Simulation summary

Formula & Theory & Remark & E$_{a}$ relative to separately adsorbed reactants [eV] \\
\hline
H* + MoI$_{2}$* → HI* + MoI* on Si-terminated Mo$_{3}$Si(110) & RPBE//rev-vdW-DF2 & probably too high; only an estimate, as no saddle converged & 1.42 \\